Computed values

r²SCAN+rVV10 run on monolayer of NbOF2 isostructural with NbOI2, structure relaxed starting from a polar configuration (remark: not checked against measurements; another form is lower than the polar one) finished: distance between the top and bottom atomic planes = 3.15 Å, 2D in-plane polarisation = 116 pC/m, cation effective charge over the full polar displacement = 10.0 e
LDA run on an α-In2Se3-type monolayer of AlGaSe2Te (Se-Al-Te-Ga-Se from the bottom), relaxed from a polar start, fourfold metal below and sixfold above (remark: not checked against measurements; rough, as the gap is nearly or fully closed; the polar form is unstable; another form is lower than the polar one) finished: distance between the top and bottom atomic planes = 6.68 Å, zX,mid − (zM1 + zM2)/2 = 0.340 Å, 2D electric polarization along the upward surface normal = -9.84 pC/m, voltage of the top-side vacuum with respect to the bottom-side vacuum = -1.112 V